With r²SCAN, we obtain for NaKRbSb (P-6m2, no. 187) a heat of formation of -0.6 eV atom⁻¹.
With PET-MAD-S 1.6 (machine-learned potential), we obtain for Sb4GaP3As2 (Cm, no. 8) a Voigt–Reuss–Hill shear modulus of 21.98 GPa, a VRH Young's modulus of 51.30 GPa, a Poisson's ratio νH in the Hill approximation of 0.167, an isotropic aggregate VP of 3.183 km/s, a transverse wave speed cT in a polycrystalline solid of 2.013 km/s and a Debye temperature (elastic) of 227.1 K.